Q: What does r2SCAN + spin-orbit coupling give for LaPdTl [P-62m] (r2SCAN structure)?
A: The mean Fermi velocity is 3.74 ×10⁵ m/s.

Q: What does B3LYP-D4/C-PCM with no outer waters give for aqueous [TiCl5(H2O)]⁻ (octahedral, singlet)?
A: The highest harmonic wavenumber is 3807 cm-1.